{"formula": "CaSn2P2", "sg": "P63/mmc, hexagonal", "xc": "r2SCAN+rVV10 shifted to the HSE06 gap", "calculated excess of the optical onset over the energy gap [eV]": 1.07, "photon energy at which the direct absorption coefficient reaches 10 μm⁻¹ [eV]": 2.36, "589 nm absorption coefficient due to k-conserving transitions [per μm]": 2.4, "ideal solar cell efficiency for a 0.5 μm thick absorber with direct absorption only [%]": 8.4}
{"formula": "HgTi2I6", "sg": "C2/m", "xc": "HSE06 hybrid DFT", "calculated electronic band gap [eV]": 1.4}